compound & space group & system & functional & remark & result \\
\hline
reactant complex of the gas-phase reaction MoO2Br2 + Si(NH2)(OSiH3)3 → MoO2(NHSi(OSiH3)3)Br + HBr & - & singlet; second reactant: a molecular model of an amino group on oxide; surface modeled: silicon oxynitride & ωB97M-V//ωB97X-D3(BJ) & not checked against measurements & relative enthalpy ΔH at 298 K (isolated reactants taken as zero) -84.6 kJ/mol \\
gas-phase reaction ZrCp(NMe2)3 + NH3 → ZrCp(NH2)(NMe2)2 + HNMe2 & - & - & r2SCAN-D4//PBE0-D3(BJ) & not checked against measurements & ΔH(298 K) of reaction 2.9 kJ/mol \\
Y atom dissolved interstitially in amorphous Si$_{4}$O$_{5}$N$_{2}$ & - & mean of per-cell minimum-energy sites & r²SCAN & not checked against measurements; a learned potential made the glass & (+/3+) thermodynamic transition level above the valence band edge 0.85 eV \\
InGaZnO4 (IGZO) & P2/m & technetium incorporated on the gallium sublattice, with its cations ordered, in its lowest form at each charge & r²SCAN & the supercell may bias an open shell's anisotropy; not checked against measurements & slope of defect formation energy vs. (001) biaxial tensile strain, charge state +2, Fermi level at VBM 69 meV/%; first derivative of the defect formation energy with respect to tensile strain, [100] uniaxial stress, q = +2, Fermi level pinned at the top of the valence band 4 meV/% \\
otherwise H-covered (000-1) surface of 4H-SiC & - & reaction C2H4(g) → C2H4* (addition to dangling bonds; one C atom bonds to the bare site) at a bare C atom, neighbouring C capped by H, 0.98 nm² simulation cell & transition-state theory on ωB97M-V//r2SCAN+rVV10 with a CCSD(T) cluster correction & r2SCAN+rVV10 missed its lab check on barriers & log10 of the reaction rate per free site in s⁻¹ from the gas at 1 Torr and 1100 °C 2.7; log10 of the reaction rate per free site in s⁻¹ from the gas at 1 Torr and 1350 °C 2.8; log10 of the reaction rate per free site in s⁻¹ from the gas at 1 Torr and 1600 °C 3.0 \\
splitting of surface-bound Mo(NH$_{3}$)(CO) into surface-bound Mo(NH$_{2}$)(CO) and one hydrogen adatom on the (001) face of beta-Mo$_{2}$N terminated by molybdenum and nitrogen & - & - & RPBE//rev-vdW-DF2 & - & forward activation barrier from the adsorbed reactant 1.29 eV \\
amorphous In-Ga-Zn oxide (In:Ga:Zn = 2:2:1) & - & metal with a share of the trapped electrons at interstitial H (charge -1; with two electrons trapped on metals) & HSE06 ΔSCF on r2SCAN geometries & not checked against measurements; a learned potential made the glass; some sites may ionize in a larger cell; some sites aren't minima in HSE06; some sites include a lasting rearrangement of the glass; most sites are probably less stable than at charge +1 & site-to-site variation (1σ) in the Ga 2p core-level shift across the 10 sites where the atom in question is Ga 0.12 eV; site-to-site variation (1σ) in the In 3d core-level shift across the 39 sites where the atom in question is In 0.26 eV; site-to-site variation (1σ) in the Zn 2p core-level shift across the 6 sites where the atom in question is Zn 0.07 eV \\
acid hydrolysis of the Si–N bond of Si(OH)$_{2}$-NH in the Si(OH)$_{2}$NH(SiH$_{2}$NH)$_{2}$ ring (silicon nitride cluster model) with H$_{3}$O⁺ in aqueous solution & - & associative attack at 1 molar etchant, with 3 more water molecules included explicitly & ωB97M-V/SMD//B3LYP-D4 & this method missed its lab check & G$_{rel}$ of the reactant complex (RC) at 25 °C, with the infinitely separated reactants set to zero 16.6 kJ/mol; ΔG‡(TS1) vs. separated reactants (Si–O formation, 25 °C) 31.8 kJ/mol; Gibbs free energy at 25 °C of adduct intermediate Int1 referenced to the infinitely separated reactants 21.5 kJ/mol; free energy of intermediate 2 (an adduct) with respect to the isolated reactants at 25 °C 44.9 kJ/mol; Gibbs free energy of the product complex relative to the separated reactants at 25 °C -47.7 kJ/mol \\